DFT results

| formula | case | method | remark | result |
|---|---|---|---|---|
| amorphous SiO2 with 4.1 OH per nm² | reaction [C7H17NO2Si]H* + Ru(EtCp)2 → [C7H17NO2Si]Ru(EtCp)* + EtCpH (Ru(EtCp)2 = bis(ethylcyclopentadienyl)ruthenium) at a full inhibitor layer of (3-aminopropyl)triethoxysilane (bound by APTES + H* → SiC7H18NO2* + C2H6O; 1.4 per nm²), 1.45 nm² cell, gas at 10 Pa | transition-state theory on r²SCAN+rVV10 | not checked against measurements; one patch of a glass that a learned potential made; the separated products may be too high; the slab has a lower form; with estimated vibrations | Arrhenius activation energy of desorption of the gaseous product (250 °C) 1.02 eV; log10 of the prefactor of desorption of the gaseous product in s⁻¹ (250 °C) 20.5; log10 of the rate constant of desorption of the gaseous product in s⁻¹ (250 °C) 10.7 |
| clean (100)-oriented TiN surface | bis(ethylcyclopentadienyl)manganese adsorbed, surface cell area 1.16 nm², p = 10 Pa | transition-state theory on rev-vdW-DF2//r²SCAN+rVV10 | not checked against measurements; crowded by its periodic images; the adsorbed molecule has a nearly broken bond; the gas's spin state is unsure | log10 of the equilibrium fractional coverage by the intact molecule, ignoring reactions (250 °C) -0.2 |
| surface-chlorinated (1̄11)-oriented monoclinic HfO₂ carrying 2.3 terminally bound and 6.9 bridge-bonded Cl per nm² | tricarbonyl(2,3-dimethylbutadiene)ruthenium adsorbed, surface cell area 1.31 nm², p = 10 Pa | transition-state theory on r²SCAN+rVV10 | not checked against measurements; includes the strain of a crowded layer | log10 of the equilibrium fractional coverage by the intact molecule, ignoring reactions (250 °C) -9.1 |
| clean (0001) surface of ruthenium | reaction Ru(tmm)(CO)3 → Ru(tmm)(CO)2* + CO* (Ru(tmm)(CO)3 = tricarbonyl(trimethylenemethane)ruthenium) at a full inhibitor layer of (tert-butyl)(dimethylamino)dimethylsilane (bound by SiMe2(tBu)(NMe2) → SiC8H20N* + ½ H2; 1.9 per nm²), less one molecule per cell,, surface cell area 1.57 nm², p = 10 Pa | transition-state theory on optB88-vdW//r²SCAN+rVV10 | not checked against measurements; an unconfirmed saddle; with estimated vibrations | log10 of the net rate per site in s⁻¹, ignoring competing reactions (150 °C) 4.2; log10 of the net rate per site in s⁻¹, ignoring competing reactions (250 °C) 4.2; log10 of the net rate per site in s⁻¹, ignoring competing reactions (350 °C) 4.1 |
| clean (110) surface of tungsten | reaction [C4H9S]* + Mo(NtBu)2(NMe2)2 → NMe2* + [C4H9S]Mo(NtBu)2(NMe2) (Mo(NtBu)2(NMe2)2 = bis(tert-butylimido)bis(dimethylamido)molybdenum) at a full inhibitor layer of butanethiol (bound by BuSH → C4H9S* + ½ H2; 6.1 per nm²), surface cell area 1.48 nm², p = 10 Pa | transition-state theory on rev-vdW-DF2//r²SCAN+rVV10 | not checked against measurements; an inhibitor lifts off the surface, over an unknown barrier; from a constrained structure, not a true saddle; with estimated vibrations | Arrhenius activation energy of the reaction from the adsorbed state (250 °C) 8.70 eV; log10 of the rate constant of the reaction from the adsorbed state in s⁻¹ (250 °C) -74.5; log10 of the reaction probability per collision (250 °C) -90.4 |
| bare Cu(111) | reaction Hf(NMe2)4 → Hf(NMe2)3* + NMe2* (Hf(NMe2)4 = tetrakis(dimethylamido)hafnium) at a full inhibitor layer of isopropanol (bound by iPrOH → C3H7O* + ½ H2; 3.4 per nm²), less one molecule per cell,, 1.48 nm² cell | r²SCAN+rVV10 | an unconfirmed saddle; the inhibitors move aside, over an unknown barrier | reacting Hf-N distance at the transition state 3.19 Å; reacting Hf-Cu distance at the transition state 3.19 Å; reacting N-Cu distance at the transition state 2.00 Å |